Simulation summary

| Compound | Symmetry | Method | Result |
|---|---|---|---|
| MoWFe6Si4 | I4/mmm | r2SCAN | crystallographic density Dx 9.107 g/cm³; mean distance to the closest neighbouring atom 2.382 angstrom; lattice parameter along the a axis 3.844 angstrom; lattice constant c 17.95 angstrom; mean interatomic distance between tungsten and its 12 nearest neighbouring atoms 2.656 angstrom; mean interatomic distance between molybdenum and its 12 nearest neighbouring atoms 2.656 angstrom |
| HfZr2Ti3Sn3 | Amm2 | r2SCAN | crystallographic density Dx 7.665 g/cm³; mean distance to the closest neighbouring atom 2.827 angstrom; lattice parameter along the a axis 3.866 angstrom; unit-cell parameter b 12.91 angstrom; lattice constant c 7.475 angstrom; mean interatomic distance between zirconium and its 11 nearest neighbouring atoms 3.131 angstrom |
| RbNbOI4 | P-1 | r²SCAN+D3(BJ) | crystallographic density Dx 4.987 g/cm³; mean distance to the closest neighbouring atom 2.670 angstrom; mean interatomic distance between niobium and its 2 nearest neighbouring atoms 1.958 angstrom |
| BaIn6Al2 | P4/mmm | PBEsol | crystallographic density Dx 6.285 g/cm³; mean distance to the closest neighbouring atom 2.975 angstrom; lattice parameter along the a axis 4.648 angstrom; lattice constant c 10.77 angstrom; mean interatomic distance between aluminum and its 5 nearest neighbouring atoms 2.810 angstrom |
| Cd3Zn2HgO6 | C2/m | r2SCAN | crystallographic density Dx 8.617 g/cm³; mean distance to the closest neighbouring atom 2.208 angstrom; lattice parameter along the a axis 5.678 angstrom; unit-cell parameter b 9.778 angstrom; lattice constant c 5.660 angstrom; β angle of the conventional unit cell 110.3 deg |
| ordered PbS0.75Te0.25 | Fmmm | HSE06 | crystallographic density Dx 7.660 g/cm³; mean distance to the closest neighbouring atom 3.002 angstrom; lattice parameter along the a axis 8.617 angstrom; unit-cell parameter b 12.21 angstrom; lattice constant c 17.35 angstrom; mean interatomic distance between sulfur and its 6 nearest neighbouring atoms 3.030 angstrom |
| Rh6TiAl | Pmm2 | r2SCAN | crystallographic density Dx 10.33 g/cm³; mean distance to the closest neighbouring atom 2.676 angstrom; mean interatomic distance between aluminum and its 12 nearest neighbouring atoms 2.695 angstrom; mean interatomic distance between titanium and its 12 nearest neighbouring atoms 2.705 angstrom |
| Au7Cd3 | C2/m | r2SCAN | crystallographic density Dx 15.63 g/cm³; mean distance to the closest neighbouring atom 2.914 angstrom; mean interatomic distance between cadmium and its 12 nearest neighbouring atoms 2.957 angstrom |